monoclinic Na2Ti3Cl8 [C2/m] | r²SCAN+U shifted to the HSE06 gap | static refractive index n(0): 1.74 | ε_inf: 3.02 | refractive index at 589 nm: 1.78 | long-wavelength refractive-index anisotropy: 0.054 | Δn at 589 nm: 0.083 | V-number: 19